* Ba$_3$WO$_5$Cl$_2$ [P2$_1$/m], neutral W vacancy, 44-atom simulation cell: DFT (r2SCAN) net spin moment of the cell 2 μB, largest spin moment on one atom 0.514 μB
* HgZn3O4 [Pmn21], Au substituting for Hg, 1 in 4: r²SCAN+D4 net spin moment of the cell 0.996 μB, largest spin moment on one atom 0.287 μB
* Hg3S2F2 [I213], O substituting for F, 6.25% O: r²SCAN+D4 net spin moment of the cell 1 μB, largest spin moment on one atom 0.581 μB
* Ca$_4$IrO$_6$ [R$\bar{3}$c], Hf atom occupying a Ca lattice site (6-fold site), 1 out of 16: DFT (LDA) net spin moment of the cell 1.999 μB, largest spin moment on one atom 0.465 μB
* Y3GaS6 [Cmc21], Pb substituting for Ga, 1 in 4: DFT-PBEsol net spin moment of the cell 1 μB, largest spin moment on one atom 0.234 μB
* ζ-niobia, Se atom occupying a Nb lattice site, 1 out of 8: DFT-PBEsol net spin moment of the cell 1 μB, largest spin moment on one atom 0.127 μB
* CsCuC$_2$ [P4$_2$/mmc], neutral Cu vacancy, 32-atom simulation cell: DFT (LDA) (remark: doubtful: the moment doesn't fit the electron count, so bands are partly filled on this k-mesh) net spin moment of the cell 0.850 μB, largest spin moment on one atom 0.134 μB
* Ba₂NbIrO₆ [Fm3̄m, no. 225], substitutional Bi impurity at the Ba site, site fraction 1/8: TASK (remark: doubtful) net spin moment of the cell 0.995 μB
* SrCrF$_4$ [I4/mcm], neutral Cr antisite on the Sr site, 24-atom simulation cell: LAK net spin moment of the cell 20 μB, largest spin moment on one atom 3.778 μB
* Ba2FeGe2O7 [P-421m], neutral Ba vacancy, 48-atom cell: DFT-PBEsol net spin moment of the cell 18 μB, largest spin moment on one atom 3.552 μB
* Ba3V2O8 [R-3m], Ru substituting for V, 1 in 8: MS-PBEl net spin moment of the cell 1 μB, largest spin moment on one atom 0.562 μB
* Lu$_2$Si$_2$O$_7$ (lutetium disilicate) [C2/m], Hf atom occupying a Lu lattice site, 1 out of 6: r²SCAN+D3(BJ) net spin moment of the cell 1 μB
* ZnCr2Te4 [Fd-3m], neutral Zn vacancy, 28-atom cell: HISS net spin moment of the cell 22.75 μB, largest spin moment on one atom 3.493 μB
* GdBiO$_3$ [Cm], N atom occupying an O lattice site (site 4 of 4), 8.33% N substitution: GAM net spin moment of the cell 29 μB, largest spin moment on one atom 6.752 μB
* ordered Ga$_{0.75}$Al$_{0.25}$N [Pmm2], neutral Ga vacancy (site 1 of 2), 32-atom simulation cell: r²SCAN+rVV10 net spin moment of the cell 3 μB, largest spin moment on one atom 0.585 μB
* MgO (magnesia) [P3m1], N atom occupying an O lattice site (site 4 of 6), 1 out of 24: DFT (r2SCAN) net spin moment of the cell 1 μB, largest spin moment on one atom 0.682 μB